Computed values

When the manganese iron silicide Mn$_2$FeSi (I4/mmm) is calculated with LDA, the orbital magnetic moment of the most magnetic element is 0.004 μB, the Poisson's ratio (Hill) is 0.287, the polycrystalline longitudinal elastic wave velocity v$_l$ is 7.585 km s⁻¹, the S-wave velocity of the polycrystalline material is 4.146 km s⁻¹ and the Debye characteristic temperature from elastic data is 632.6 K.

When Mn$_2$AlZn intermetallic (P4/mmm) is calculated with PBEsol, the orbital magnetic moment of the most magnetic element is 0.025 μB.

When TaMnNi$_2$ intermetallic (I4/mmm) (in the unit cell of TaMnPt$_2$) is calculated with PBEsol, the orbital magnetic moment of the most magnetic element is 0.000 μB.

When CoAg intermetallic (R-3m) (under 2 GPa pressure) is calculated with LDA, the orbital magnetic moment of the most magnetic element is 0.092 μB.

When CoCu$_2$ intermetallic (P-3m1) (-3% biaxial strain parallel to (0001)) is calculated with PBEsol, the orbital magnetic moment of the most magnetic element is 0.053 μB, the energy relative to the unstrained structure is 27.90 meV/atom and the direction-averaged in-plane stress σ$_{ip}$ (positive for tension) is -14.30 GPa.

When VMnCoPd intermetallic (Pmmm) is calculated with PBEsol (remark: doubtful), the orbital magnetic moment of the most magnetic element is 0.017 μB, the G$_H$ is 112.7 GPa, the Hill-averaged Young's modulus is 277.6 GPa, the Poisson's ratio (Hill) is 0.232, the polycrystalline longitudinal elastic wave velocity v$_l$ is 5.891 km s⁻¹ and the S-wave velocity of the polycrystalline material is 3.481 km s⁻¹.

We ran LDA on YCo2As2 (I4/mmm) and found that its orbital magnetic moment of the most magnetic element is 0.042 μB, its Poisson's ratio (Hill) is 0.282, its polycrystalline longitudinal elastic wave velocity v$_l$ is 5.560 km s⁻¹, its S-wave velocity of the polycrystalline material is 3.061 km s⁻¹ and its Debye characteristic temperature from elastic data is 413.3 K.

When Al$_2$FeIr$_2$MnTa$_2$ (P-4m2) is calculated with LDA, the orbital magnetic moment of the most magnetic element is -0.001 μB, the Poisson's ratio (Hill) is 0.317, the polycrystalline longitudinal elastic wave velocity v$_l$ is 5.408 km s⁻¹, the S-wave velocity of the polycrystalline material is 2.800 km s⁻¹ and the Debye characteristic temperature from elastic data is 391.2 K.

When Pd$_6$NiBi intermetallic (P4/mmm) (+2% [001] uniaxial strain, lateral dimensions fixed) is calculated with r2SCAN (remark: doubtful), the orbital magnetic moment of the most magnetic element is 0.063 μB, the energy relative to the unstrained structure is 3.332 meV/atom and the uniaxial stress (+ tensile, − compressive) is 3.398 GPa.

When Mn3Sn (Fm-3m) (-4.5% uniaxial strain along [001], other dimensions held) is calculated with PBEsol (remark: not the ground state; doubtful), the orbital magnetic moment of the most magnetic element is 0.021 μB, the energy relative to the unstrained structure is -120.4 meV/atom and the uniaxial stress (+ tensile, − compressive) is -2.922 GPa.

When Fe$_5$Al$_3$ intermetallic (Im-3m) (+2% biaxial strain in (001), no Poisson relaxation) is calculated with r2SCAN (remark: doubtful), the orbital magnetic moment of the most magnetic element is 0.058 μB, the energy relative to the unstrained structure is 6.537 meV/atom and the direction-averaged in-plane stress σ$_{ip}$ (positive for tension) is 4.646 GPa.

When CrFe$_4$Rh intermetallic (F-43m) (+2.25% biaxial strain parallel to (001)) is calculated with r2SCAN (remark: doubtful), the orbital magnetic moment of the most magnetic element is -0.036 μB, the energy relative to the unstrained structure is 11.70 meV/atom and the direction-averaged in-plane stress σ$_{ip}$ (positive for tension) is 6.018 GPa.

When the strontium copper manganese germanide SrCuMnGe$_2$ (I-4m2) is calculated with PBEsol, the orbital magnetic moment of the most magnetic element is 0.013 μB, the Poisson's ratio (Hill) is 0.241, the polycrystalline longitudinal elastic wave velocity v$_l$ is 4.664 km s⁻¹, the S-wave velocity of the polycrystalline material is 2.724 km s⁻¹ and the Debye characteristic temperature from elastic data is 340.2 K.

We ran rVV10 on the manganese rhodium germanide Mn$_2$Rh$_3$Ge (P-3m1) and found that its orbital magnetic moment of the most magnetic element is 0.027 μB, its Poisson's ratio (Hill) is 0.304, its polycrystalline longitudinal elastic wave velocity v$_l$ is 5.567 km s⁻¹, its S-wave velocity of the polycrystalline material is 2.951 km s⁻¹ and its Debye characteristic temperature from elastic data is 404.7 K.

We ran LDA on CoNi2Al (P4/mmm) and found that its orbital magnetic moment of the most magnetic element is 0.061 μB.

We ran r2SCAN on Co2B (I4/mcm) (+2.4% biaxial strain in the (001) plane) (remark: doubtful) and found that its orbital magnetic moment of the most magnetic element is 0.039 μB, its energy relative to the unstrained structure is 14.03 meV/atom and its direction-averaged in-plane stress σ$_{ip}$ (positive for tension) is 9.707 GPa.

We ran LDA on LaCoSn intermetallic (P4/nmm) and found that its orbital magnetic moment of the most magnetic element is 0.051 μB and its Poisson's ratio (Hill) is 0.374.

We ran r2SCAN on triiron aluminide (Fm-3m) (+2% biaxial strain parallel to (111)) (remark: doubtful) and found that its orbital magnetic moment of the most magnetic element is 0.048 μB, its energy relative to the unstrained structure is 6.500 meV/atom and its direction-averaged in-plane stress σ$_{ip}$ (positive for tension) is 5.066 GPa.

We ran LDA on CoPt$_2$Zn intermetallic (P4mm) and found that its orbital magnetic moment of the most magnetic element is 0.042 μB.

We ran LDA on Fe$_3$GaCd$_2$ intermetallic (P4/mmm) (remark: doubtful: it relaxed to a cell whose proportions differ from the given one's by over 8%) and found that its orbital magnetic moment of the most magnetic element is 0.076 μB, its Poisson's ratio (Hill) is 0.333, its polycrystalline longitudinal elastic wave velocity v$_l$ is 4.938 km s⁻¹, its S-wave velocity of the polycrystalline material is 2.471 km s⁻¹ and its Debye characteristic temperature from elastic data is 346.9 K.

When the silver manganese sulfide AgMnS$_2$ (R3m) is calculated with PBEsol, the orbital magnetic moment of the most magnetic element is 0.014 μB.

When zinc-blende manganese telluride (+0.75% biaxial strain parallel to (111)) is calculated with LDA, the orbital magnetic moment of the most magnetic element is 0.050 μB, the energy relative to the unstrained structure is 0.675 meV/atom and the direction-averaged in-plane stress σ$_{ip}$ (positive for tension) is 0.444 GPa.

We ran PBEsol on CsCl-type MnNi (+0.5% biaxial strain parallel to (001)) and found that its orbital magnetic moment of the most magnetic element is 0.010 μB, its energy relative to the unstrained structure is -0.198 meV/atom and its direction-averaged in-plane stress σ$_{ip}$ (positive for tension) is -0.101 GPa.

We ran WC on FeRh$_2$Al intermetallic (P4/mmm) and found that its orbital magnetic moment of the most magnetic element is 0.059 μB.

When CoAu$_5$ intermetallic (P4/mmm) is calculated with PBEsol, the orbital magnetic moment of the most magnetic element is 0.059 μB, the Poisson's ratio (Hill) is 0.420, the polycrystalline longitudinal elastic wave velocity v$_l$ is 3.468 km s⁻¹, the S-wave velocity of the polycrystalline material is 1.286 km s⁻¹ and the Debye characteristic temperature from elastic data is 172.6 K.

When FePt$_2$Ag intermetallic (P4/mmm) is calculated with LDA, the orbital magnetic moment of the most magnetic element is 0.073 μB.

When MnAu$_2$Sn intermetallic (Fm-3m) is calculated with LDA, the orbital magnetic moment of the most magnetic element is 0.002 μB.

When B2 CoFe (Pm-3m) (+0.8% uniaxial strain along [001]) is calculated with rVV10, the orbital magnetic moment of the most magnetic element is 0.060 μB, the energy relative to the unstrained structure is 0.347 meV/atom and the uniaxial stress (+ tensile, − compressive) is 1.214 GPa.

When CoCu3 (I4/mmm) is calculated with PBEsol, the orbital magnetic moment of the most magnetic element is 0.104 μB, the G$_H$ is 70.06 GPa, the Hill-averaged Young's modulus is 186.0 GPa, the C11 is 232.2 GPa, the C12 is 149.7 GPa and the C13 is 157.8 GPa.

We ran PBEsol on FeCuGa$_2$ intermetallic (P4/mmm) ([001] axis strained uniaxially by +1.2%) and found that its orbital magnetic moment of the most magnetic element is 0.074 μB, its energy relative to the unstrained structure is 0.194 meV/atom and its uniaxial stress (+ tensile, − compressive) is 0.740 GPa.

We ran rVV10 on FeNi2Ga (P4/mmm) and found that its orbital magnetic moment of the most magnetic element is 0.088 μB.

We ran PBEsol on the manganese iron arsenide Mn$_2$FeAs (F-43m) (+3% biaxial strain parallel to (110)) (remark: doubtful) and found that its orbital magnetic moment of the most magnetic element is 0.016 μB, its energy relative to the unstrained structure is 21.01 meV/atom and its direction-averaged in-plane stress σ$_{ip}$ (positive for tension) is 9.384 GPa.